Computed values

compound, space group, case, method, remark, result
cyclo[CCHCHCHCH] adsorbed on Si-terminated IrSi(011) (axes b < a < c) precovered with 15.3 Si per nm², -, 1.57 nm² surface supercell, rev-vdW-DF2, the surface itself rearranges; an adsorbed state may be short-lived; the layer is metastable, q_Bader(ads) -1.30 e; adsorption-induced work function shift Δφ -0.21 eV; upper end of the adsorbate's harmonic vibrational spectrum 3130 cm-1
hexagonal pentatitanium trisilicide, P6₃/mcm, chromium interstitial, r2SCAN, -, "Cr site moment, m(Cr) 2.37 Bohr magnetons; relaxation volume ΔV_rel 12.6 Å3; shortest chromium-titanium distance 2.19 Å"
bare Ru(0001), -, "ordered monolayer of the phosphonic acid C7H9O3P (R-PO(OH)2 → RPO3H* + ½ H2, R = benzyl)", rev-vdW-DF2, "not checked against measurements; a small difference, which magnifies errors", energy change per molecule added on taking the packing density from 3.17 to 3.97 per nm² (negative if energy is released) -2.5 eV; energy change per molecule added on taking the packing density from 3.97 to 4.54 per nm² (negative if energy is released) -0.8 eV
gas-phase proton-transfer reaction TaH₃(CH₃O)₂ + H₂ → TaH₄(CH₃O) + CH₃OH, -, -, transition-state theory with Eckart tunneling on ωB97M-V//ωB97X-D3(BJ), this method missed its lab check on rates, base-10 logarithm of the high-pressure-limit probability of reaction per collision at 100 °C -26.3; base-10 logarithm of the high-pressure-limit probability of reaction per collision at 200 °C -20.3; base-10 logarithm of the high-pressure-limit probability of reaction per collision at 300 °C -16.8; base-10 logarithm of the high-pressure-limit probability of reaction per collision at 400 °C -14.6
bare α-Al2O3(0001), -, "band of the symmetric C-H stretch of CH3 bonded to Si (2 modes per cell) at the reacting site after the step SiMe2(NMe2)2 → SiMe2(NMe2)* + NMe2*, 1.4 nm² cell", rev-vdW-DF2, "not checked against measurements; other bonds also changed, which the equation doesn't show; the product may have lower forms", infrared band strength per cell for out-of-plane polarisation 12 km/mol
MoO₂(acac)2 adsorbed on Mo(321) precovered with 5.4 Al per nm², -, "1.67 nm² cell, acac: acetylacetonate", r2SCAN+rVV10//rev-vdW-DF2, the same calculation in rev-vdW-DF2 missed its lab check on clean surfaces, adsorption energy ΔE_ads (exothermic negative) -6.81 eV
a-In–Ga–Zn–O with cation ratio In:Ga:Zn = 10:1:1, -, "O atom (bonded to 3 In and 1 Zn; 3.31 Å from the defect) at an O vacancy holding one H (charge +1; as H on metal; the missing O was bonded to 2 Ga and 1 Zn; nearest metals Ga at 1.8 Å, Zn at 1.9 Å, Ga at 2.8 Å, Ga at 3.2 Å and In at 3.5 Å)", r2SCAN, "not checked against measurements; a learned potential made the glass; without the cell's charged background, about 0.2 eV higher per unit of positive charge; with the core hole its sign may differ", initial-state ΔBE(O 1s) vs. the O mean in the defect-free film 0.31 eV; defect-induced initial-state shift in the O 1s binding energy of the same atom -0.09 eV
cubic magnesium monoxide, Fm-3m, "scandium–boron defect pair (Sc_Mg–B_Mg), q = +1, point group Cs", r2SCAN, -, average distance between the defect B atom and 3 neighboring O atoms 1.545 Å; net μ_spin 1 Bohr magnetons